* W(110) with adsorbed Mo(CO)6 and no other surface species or termination layer, coverage 0.88 per nm², intact: r²SCAN+rVV10 (remark: at best metastable, as a reacted form is lower in r2SCAN+rVV10) shortest bond from adsorbate C to surface W 2.13 Å, shortest bond from adsorbate O to surface W 2.11 Å, largest change in C-O bond length on adsorption 0.237 Å, largest change in Mo-C bond length on adsorption 0.090 Å
* clean Ge(001)-2×1, neutral B atom on Ge's site, 1.28 nm² cell: r²SCAN+rVV10 mean length of the B atom's bonds to the host (in the ninth atomic layer) 2.14 Å